Computed values

crystal & case & functional & remark & result \\
\hline
a-InGaZnO (In:Ga:Zn = 2:3:1) & Zn atom (bonded to 5 O; 2.74 Å from the defect) at interstitial H (charge -1; as a hydroxyl; nearest metals Ga at 2.1 Å, Ga at 2.3 Å, In at 2.4 Å, Zn at 2.7 Å and Zn at 3.2 Å) & r2SCAN meta-GGA & such values missed their lab check; a learned potential made the glass; the structure isn't a minimum in HSE06; metals trap two of the electrons, and in HSE06 such forms are almost never as stable as charge +1 & quadrupole coupling C_Q of ⁶⁷Zn -26.4 MHz; field-gradient asymmetry η 0.55 \\
the aqueous oxidation of the Si-H bond of Si(CH3)3-H (a cluster model of hydrogen-rich SiC or SiCO) by HO2⁻ & 3 further explicit waters, etchant at 1 mol/L, multistep oxidation & ωB97M-V/SMD//B3LYP-D4 & this method missed its lab check & Gibbs energy barrier at 25 °C (largest rise from the reactants or any minimum reached first) 111.5 kJ/mol; log10 of the Eyring rate per bond in s⁻¹ (25 °C, 1 mol/L of etchant) -6.7; log10 of the second-order Eyring rate constant per bond in L mol⁻¹ s⁻¹ (25 °C, dilute limit) -6.7 \\
gaseous P(NHMe)3 & name: tris(methylamino)phosphine & binary-encounter-Bethe (BEB) theory on Hartree-Fock orbitals with an ωB97M-V threshold & not checked against measurements & total electron-impact ionization cross section at 50 eV 17.6 Å²; total electron-impact ionization cross section at 70 eV 18.7 Å²; total electron-impact ionization cross section at 100 eV 18.2 Å²; total electron-impact ionization cross section at 200 eV 14.5 Å²; total electron-impact ionization cross section at 500 eV 8.50 Å²; total electron-impact ionization cross section at 1000 eV 5.15 Å² \\
CH3CH(CH3)OH adsorbed on Ru(0001) precovered with 9.8 CO per nm² & 1.02 nm² cell & rev-vdW-DF2 & this method missed its lab check on clean surfaces & adsorption energy (negative if bound) -1.04 eV; change in adsorption energy from the clean surface (positive if weaker) -0.13 eV \\
baddeleyite-type HfO₂ & N-Sn pair (N_O–Sn_Hf), global-minimum configuration found for each charge state & HSE06 hybrid DFT & not checked against measurements & relaxation volume (charge -1, Fermi level at the valence band top) 3.5 Å³; relaxation volume (charge -1, Fermi level at the conduction band bottom) 3.5 Å³; slope of the formation energy with tensile biaxial strain in the (001) plane (charge -1, Fermi level at the valence band top) -31 meV/%; slope of the formation energy with tensile strain under uniaxial stress along [100] (charge -1, Fermi level at the valence band top) -61 meV/% \\
a-InGaZnO (In:Ga:Zn = 3:2:1) & Ga atom (bonded to 4 O; to 5 O without the defect; 3.77 Å from the defect) at interstitial H (charge -1; as H on metal; nearest metals Zn at 1.7 Å, In at 2.0 Å, Ga at 3.0 Å, In at 3.3 Å and Zn at 3.4 Å) & r2SCAN meta-GGA & not checked against measurements; a learned potential made the glass; usually not the lowest form at this charge; includes a lasting rearrangement of the glass; without the cell's charged background, about 0.2 eV higher per unit of positive charge; with the core hole its sign may differ & initial-state Ga 1s binding-energy shift (relative to its element's mean in the defect-free film) -0.09 eV; initial-state Ga 1s binding-energy shift (relative to the same atom without the defect) 0.07 eV \\
amorphous SiO2 with 4.1 OH per nm² & band of the Si-O stretch of O bonded to C and Si (mixed with the C-C stretch of CH3 bonded to C; one mode per cell) at the reacting site after the step O-H* + SiMe3(OEt) → O-SiMe2(OEt)* + CH4, 1.5 nm² cell & r2SCAN+rVV10 & such values missed their lab check in r2SCAN+rVV10; one small patch, and a learned potential made the glass; the product may have lower forms & harmonic wavenumber 947 cm-1 \\
transition state of the gas-phase abstraction Ti(CH3)2Cp2 + H → Ti(CH2)(CH3)Cp2 + H2 & doublet pathway & ωB97X-D3(BJ) & - & magnitude of the imaginary frequency 1328 cm-1; total Hirshfeld charge on the first reactant's atoms 0.04 e; net spin population on the first reactant's atoms 0.59 \\
the reaction Al(N(CH3)2)3* → Al(N(CH3)2)2* + N(CH3)2* on Al-terminated θ-CuAl2(001) precovered with 2.2 dmap per nm² & 1.83 nm² cell, dmap: 1-dimethylamino-2-propoxide & optB88-vdW//rev-vdW-DF2 & the same calculation in rev-vdW-DF2 missed its lab check on clean surfaces' barriers; the layer rearranges into a higher form than its reference, and a lower one may exist; the surface itself rearranges & activation barrier from the adsorbed reactant 0.91 eV \\
amorphous gallium zinc oxide with an atomic Ga:Zn ratio of 2:1 & Ga atom (bonded to 5 O; to 4 O without the defect; 2.91 Å from the defect) at an O vacancy (charge +2; the missing O was bonded to 2 Ga and 1 Zn; nearest metals Zn at 2.2 Å, Ga at 2.9 Å, Ga at 3.4 Å, Ga at 3.4 Å and Zn at 3.4 Å) & r2SCAN meta-GGA & not checked against measurements; a learned potential made the glass; includes a lasting rearrangement of the glass; without the cell's charged background, about 0.2 eV higher per unit of positive charge; with the core hole its sign may differ & initial-state Ga 1s binding-energy shift (relative to its element's mean in the defect-free film) -0.09 eV; initial-state Ga 1s binding-energy shift (relative to the same atom without the defect) -0.64 eV \\
diamond(100)-(2×1), with one H on each dimer atom, after replacing 4.0 H per nm² by Cl & removal of one surface atom as CCl(g), 1.01 nm² cell & r2SCAN+rVV10 & not checked against measurements; an upper bound & removal energy (at the easiest site found, with any ligands taken from the surface) 9.31 eV \\
Sb₂Te₃ & recoil event initiated on the antimony sublattice, tetradymite structure, PKA bonded to 6 Te, 140-atom supercell at 0 K, r2SCAN+rVV10 lattice, recoil along [-1 0.39 0.61 0.14], 19° from the nearest bond direction, impact parameter 1.0 Å with the Te atom 2.8 Å ahead, single trajectory at 20.6 eV recoil energy & r2SCAN molecular dynamics & - & distance of the struck atom from its site (at 859.51 fs) 3.76 Å; distance of the struck atom from its site (at 1294.51 fs) 3.10 Å \\